Compound & System & Functional & Remark & V_TE at which both polarities are equally favorable in energy (first-order estimate) [V] \\
\hline
tetragonal (P4mm) PbTiO3(001) sandwiched between SrO-terminated SrRuO3(001) electrodes under short-circuit conditions & 17 cation planes thick, ending in TiO2, cubic perovskite SrRuO3 strained to fit the film, abrupt single-domain model, with Sn in place of all the outermost cations at its top interface & r2SCAN+rVV10 & not checked against measurements; carriers spilled into the film in r2SCAN+rVV10, so barriers and fields reflect a pinned band edge, not the interface & -0.36 \\